Calculated properties

a-InGaZnO4 model prepared by cooling at 270 K/ps, O atom (bonded to 1 In, 1 Ga and 1 Zn; 3.44 Å from the defect) at an O vacancy (charge +2; the missing O was bonded to 3 In and 1 Zn; nearest metals In at 1.8 Å, Zn at 2.2 Å, In at 2.4 Å, In at 2.6 Å and Zn at 3.3 Å)
functional: r²SCAN
remark: not checked against measurements; a learned potential made the glass; includes a lasting rearrangement of the glass; without the cell's charged background, about 0.2 eV higher per unit of positive charge; with the core hole its sign may differ
initial-state contribution to the O 1s binding energy shift from the average over O atoms in the defect-free film: 0.04 eV
O 1s BE shift (initial state only, same atom, defective minus pristine): 0.15 eV

In-Zn-O in the amorphous phase (In:Zn at. ratio 2:1), O atom (bonded to 2 In and 2 Zn; to 1 In and 2 Zn without the defect; 2.63 Å from the defect) at an O vacancy holding two H (charge 0; as two H on metals; the missing O was bonded to 4 In; nearest metals In at 2.1 Å, In at 2.2 Å, In at 2.7 Å, In at 3.0 Å and In at 3.5 Å)
functional: r²SCAN
remark: not checked against measurements; a learned potential made the glass; the structure isn't a minimum in HSE06; with the core hole its sign may differ
initial-state contribution to the O 1s binding energy shift from the average over O atoms in the defect-free film: -0.11 eV
O 1s BE shift (initial state only, same atom, defective minus pristine): 0.46 eV

In-Ga-O in the amorphous phase (In:Ga at. ratio 3:1), O atom (bonded to 1 In and 2 Ga; 2.84 Å from the defect) at an O vacancy (charge 0; the missing O was bonded to 2 In and 1 Ga; nearest metals Ga at 1.6 Å, In at 2.0 Å, In at 2.2 Å, Ga at 3.0 Å and In at 3.5 Å)
functional: r²SCAN
remark: not checked against measurements; a learned potential made the glass; with the core hole its sign may differ
initial-state contribution to the O 1s binding energy shift from the average over O atoms in the defect-free film: 0.08 eV
O 1s BE shift (initial state only, same atom, defective minus pristine): 0.06 eV

In-Zn-O in the amorphous phase (In:Zn at. ratio 1:1), O atom (bonded to 1 In and 3 Zn; to 2 In and 2 Zn without the defect; 3.06 Å from the defect) at an O vacancy (charge +2; the missing O was bonded to 1 In and 3 Zn; nearest metals Zn at 2.3 Å, Zn at 2.3 Å, Zn at 2.5 Å, In at 2.5 Å and Zn at 3.0 Å)
functional: r²SCAN
remark: not checked against measurements; a learned potential made the glass; without the cell's charged background, about 0.2 eV higher per unit of positive charge; with the core hole its sign may differ
initial-state contribution to the O 1s binding energy shift from the average over O atoms in the defect-free film: 0.44 eV
O 1s BE shift (initial state only, same atom, defective minus pristine): 0.47 eV